## Ru substituting for Al at the coincidence interface of Al3Sc(111) with Ru(0001), 1 solute per 0.87 nm², 3:13 surface unit cell match, twist angle 16.1°, Ru strain 2.7% and 2.7%
GGA-PBEsol results
remark: not checked against measurements; an idealized interface, with no sites tried inside the Ru
lowest segregation energy, referenced to a substitutional site in bulk Al3Sc (negative values favour segregation): 0.07 eV